{"compound": "NaAgSe", "space_group": "P4/nmm", "method": "LDA", "remark": "doubtful", "Hill shear modulus [GPa]": 19.09, "Young's modulus (Voigt–Reuss–Hill average) [GPa]": 50.43, "second-order elastic constant C11 [GPa]": 75.99, "second-order elastic constant C12 [GPa]": 28.51, "second-order elastic constant C13 [GPa]": 34.59, "second-order elastic constant C33 [GPa]": 75.06}